Computed values

| Formula | Space group | System | Method | Remark | Result |
|---|---|---|---|---|---|
| Si–H bond-breaking reaction of SiH(GeH₃)F–H, a cluster model for SiGe, with OH⁻(aq) | - | 3 further explicit waters, etchant at 1 mol/L, associative path | LC-ωPBE-D3(BJ)/SMD//B3LYP-D4 | this method missed its lab check; rough, as its top isn't a saddle | free energy of activation ΔG_act (25 °C, max. rise from reactants or any prior minimum) 44.7 kJ mol⁻¹; lg(k/s⁻¹) per bond from Eyring theory at 25 °C and c(etchant) = 1 mol/L 5.0 |
| interstitial O near the SiO₂/GaN interfaces on both polar faces | - | 5.1 Å into the GaN from interface 2, the N face, (000-1), of GaN against SiO2, bonded to 4 Ga at charge +2, bonded to 3 Ga at charge -2 | HSE06 | one site in one model | total spin magnetization in charge state -2 0.00 Bohr magnetons; shortest bond length of the O atom, to Ga, charge state -2 1.870 Å; atomic charge of O in the intrinsic atomic orbital basis, charge state -2 -0.84 e |
| O vacancy near the interface of SiO₂ on Si₀.₇₅Ge₀.₂₅(001) at the in-plane lattice constant of Si | - | 0.1 Å into the amorphous SiO2 from interface 1, total charge +1, reaction: Si-H-Si → Si-Si + H on a nearby anion | HSE06 | one path at one site in one model; more than one step, with one saddle converged; not checked against measurements | forward activation energy 1.86 eV; barrier height for the reverse reaction 1.13 eV |
| gaseous Rh(CO)(CNMe) | - | name: carbonyl(methyl isocyanide)rhodium | G0W0@ωB97X-D3(BJ)//ωB97X-D3(BJ) | not checked against measurements | negative of the energy of occupied level 7 relative to vacuum, counted from the highest, degenerate levels grouped 9.0 eV; negative of the energy of occupied level 8 relative to vacuum, counted from the highest, degenerate levels grouped 13.1 eV; negative of the energy of occupied level 9 relative to vacuum, counted from the highest, degenerate levels grouped 13.3 eV; negative of the energy of occupied level 10 relative to vacuum, counted from the highest, degenerate levels grouped 15.2 eV; negative of the energy of occupied level 11 relative to vacuum, counted from the highest, degenerate levels grouped 15.5 eV; negative of the energy of occupied level 12 relative to vacuum, counted from the highest, degenerate levels grouped 17.0 eV |
| GaN(0001), with OH on three in four of the top Ga atoms and H2O on the rest | - | O atom (in C5HF6O2, which has no bond to the surface; bonded to C; accepting 2 H bonds from O; one of 2 alike) of reacted hexafluoroacetylacetone (enol) (split into C5HF6O2 (with no bond to the surface) and H (on O)), coverage 0.95 per nm² | HSE06 ΔSCF on r2SCAN+rVV10 geometries | not checked against measurements; the slab has an unscreened polarization field; the surface is metastable, as it has a lower form; other products may be lower | O 1s CLBE shift referenced to the O bonded to C in the free Hhfac molecule -2.52 eV |
| F on O's site in amorphous Ga-Zn oxide (Ga:Zn = 1:5) | - | at an O site originally bonded to Ga at 1.80 Å, Ga at 1.82 Å, Zn at 1.96 Å | r²SCAN | a learned potential made the glass; not checked against measurements; one site in one model; includes a lasting rearrangement of the glass | reaction energy ΔE for V_O (charge 0) + ½F₂ → filled site (charge +1) with EF at the conduction band minimum (negative if favourable) -4.87 eV; reaction energy ΔE for V_O (charge +2) + ½F₂ → filled site (charge +1) with EF at the conduction band minimum (negative if favourable) -5.86 eV |
| anatase titanium(IV) oxide | I4₁/amd | cobalt atom occupying a titanium lattice site, charge +1, spin 1, about Cs symmetry, nucleus: Ti with 6 O at 1.94 to 2.00 Å, 3.01 Å from the atom with the most spin | r2SCAN on HSE06 geometries | not checked against measurements; a lower, rearranged state exists | quadrupole coupling constant eQV_zz/h for titanium-47 7.76 MHz |
| BN | F-43m | C on N's site next to Mg on B's site, charge +1, spin 1/2, about C1 symmetry, nucleus: N with 3 B at 1.50 to 1.52 Å and 1 Mg at 1.86 Å, 2.91 Å from the atom with the most spin | HSE06 | probably depends on the cell's size | smallest-magnitude principal value of the ¹⁴N hyperfine tensor -1.31 MHz; principal component of A(¹⁴N) with the second-largest magnitude -1.33 MHz; principal ¹⁴N hyperfine coupling constant of largest magnitude 10.2 MHz; part of the ¹⁴N hyperfine constant a_iso due to core-electron spin polarization -3.71 MHz |
| a regular Si-O bond near the interface of SiO2 on the polar faces of Al0.25Ga0.75N | - | 1.6 Å into the amorphous SiO2 from interface 1, the metal face, (0001), of Al0.25Ga0.75N against SiO2, total charge 0, reaction: Si-O + H2O → Si-OH + H-O | r2SCAN+rVV10 | one path at one site in one model; may include a change elsewhere in the stack; not checked against measurements | forward activation energy 1.82 eV; barrier height for the reverse reaction 3.04 eV; energy difference between final and initial states, E_f − Ei -1.22 eV |
| Si dangling bond with three N back-bonds and added CH₃ near the Si₃N₄ interface on the polar faces of GaN | - | 1.0 Å into the amorphous Si3N4 from interface 2, the N face, (000-1), of GaN against Si3N4 | HISS | one site in one model; the site was built around H, so may be tight; a lower structure may be missing; not checked against measurements | CH₃ binding energy (positive = bound) vs. the free radical, charge state 0 before and after 2.77 eV; binding energy (bound if positive) w.r.t. the free CH₃ radical, p-type limit with EF at the VBM of GaN -0.59 eV; binding energy (positive if bound) relative to a free CH₃ radical, Fermi level at mid-gap of GaN 1.44 eV; Eb (positive = bound) vs. free CH₃ radical, EF = E_CBM of GaN 2.50 eV |
| cleavage of the Si–N bond by aqueous HF₂⁻ in the SiF₃-NHBH₂ cluster model of SiBN | - | 3 further explicit waters, etchant at 1 mol/L, associative path | LC-ωPBE-D3(BJ)/SMD//B3LYP-D4 | this method missed its lab check; the change with temperature is unreliable; ωB97M-V's Si-N barriers are far below those from measured etch rates | lg(k/s⁻¹) per bond from Eyring theory at 80 °C and c(etchant) = 1 mol/L 6.1 |
| reactant complex of the gas-phase protolysis Pt(CH3)(cod)Cl + HCl → Pt(cod)Cl2 + CH4 | - | singlet; cod: 1,5-cyclooctadiene | ωB97X-D3(BJ) | - | S_rel (298 K, 1 bar, separated reactants as zero) -129.6 J/(mol K); Hirshfeld group charge Q of the atoms originating from the first reactant 0.07 e |
| gaseous WCl5(NHtBu) | - | name: (tert-butylamido)pentachlorotungsten | G0W0@ωB97X-D3(BJ)//ωB97X-D3(BJ) | not checked against measurements | negative of the energy of occupied level 7 relative to vacuum, counted from the highest, degenerate levels grouped 12.2 eV; negative of the energy of occupied level 8 relative to vacuum, counted from the highest, degenerate levels grouped 12.7 eV; negative of the energy of occupied level 9 relative to vacuum, counted from the highest, degenerate levels grouped 12.9 eV; negative of the energy of occupied level 10 relative to vacuum, counted from the highest, degenerate levels grouped 13.5 eV; negative of the energy of occupied level 11 relative to vacuum, counted from the highest, degenerate levels grouped 13.8 eV; negative of the energy of occupied level 12 relative to vacuum, counted from the highest, degenerate levels grouped 13.9 eV |
| distorted, bare (100) slab of cubic TaN | - | Si atom (in SiH2; bonded to 2 H, and to N of the surface) of reacted SiH3Cl (split into SiH2 (on N and Ta), H (on Ta) and Cl (on Ta)), coverage 0.65 per nm² | PBEsol ΔSCF on r2SCAN+rVV10 geometries | its lab check passed, but had no case like this; the thin slab distorts; the surface is metastable, as it has a lower form; the slab is probably too thin, so it may be 0.4 eV off; other products may be lower | Si 2p3/2 core-level binding energy relative to EF (calibrated against one experimental peak) 100.58 eV |
| gallium zinc oxide (amorphous, 5 Ga per 1 Zn) | - | Ga atom (bonded to 5 O; 4.00 Å from the defect) at interstitial H (charge +1; as a hydroxyl; nearest metals Ga at 2.4 Å, Zn at 2.6 Å, Ga at 2.6 Å, Zn at 3.1 Å and Ga at 3.1 Å) | HSE06 on r2SCAN geometries | such values missed their lab check; a learned potential made the glass; includes a lasting rearrangement of the glass | ⁷¹Ga NMR quadrupolar coupling parameter C_Q 14.1 MHz |
| clean (1̄11)-oriented monoclinic HfO₂ surface | - | surface Hf atom (bonded to 6 O, and to N of the adsorbate; 1.1 Å below the adsorbate-free surface's top heavy atom; one of 2 alike) beside the adsorbed product of the step Hf(NMe2)3* → Hf(NMe2)2* + NMe2* (earlier: Hf(NMe2)4 dissociates at its bond to NMe2), coverage 0.76 per nm² | r2SCAN ΔSCF on r2SCAN+rVV10 geometries | its lab check passed, but had no case like this; its calibration, in a metal, may not carry over; the product may have lower forms; less sure for a transition metal in a compound | Hf 4f7/2 core ionization energy (relative to the vacuum level of the surface with no adsorbate, calibrated using one experimental peak) 21.28 eV |